r2SCAN+U predicts that Sr4Cu2O7 (Cmmm) has a theoretical minimum vertical gap between the valence and conduction bands of 0.80 eV.
HSE06+D3 gives orthorhombic MgO₃Sn₂ (Cmcm, No. 63) a theoretical minimum vertical gap between the valence and conduction bands of 1.50 eV, a bandgap calculated with spin–orbit coupling (SOC) of 1.13 eV, a ρ_calc of 5.61 g/cm^3 and an E_compound − E_competing phases of 154 meV atom⁻¹.
HSE06 predicts that KTaB2O6 (Pmn21) has a theoretical minimum vertical gap between the valence and conduction bands of 5.55 eV, a bandgap calculated with spin–orbit coupling (SOC) of 5.22 eV, a ρ_calc of 4.09 g/cm^3 and an E_compound − E_competing phases of -1 meV atom⁻¹.
HSE06 gives Magnéli phase O₉V₅ a theoretical minimum vertical gap between the valence and conduction bands of 0.82 eV. Experimentally, it has a band gap of 0.2 eV.